{"formula": "TlBa2Nb3O10", "sg": "P4/mmm", "xc": "DFT (r2SCAN)", "splitting of the top two valence bands [eV]": 0.00}